According to rev-vdW-DF2, the reaction Mo(N(CH3)2)4(g) + 2 N2H4(g) → Mo(s) + 8 HCN(g) + 12 H2(g) (remark: this method missed its lab check, putting depositions too far uphill) has an electronic reaction energy of 12.69 eV, a reaction free energy with each gas at 1 bar (200 °C) of -1.47 eV, a reaction free energy with each gas at 1 bar (300 °C) of -3.79 eV and a reaction free energy with each gas at 1 bar (400 °C) of -6.13 eV. At the rev-vdW-DF2 level, the reaction Ru(acac)2(CO)2(g) + 2 O3(g) → Ru(s) + 12 CO(g) + 7 H2(g) (acac: acetylacetonate) (remark: this method missed its lab check, putting depositions too far uphill) shows an electronic reaction energy of 1.43 eV, a reaction free energy with each gas at 1 bar (200 °C) of -11.66 eV, a reaction free energy with each gas at 1 bar (300 °C) of -13.95 eV and a reaction free energy with each gas at 1 bar (400 °C) of -16.25 eV.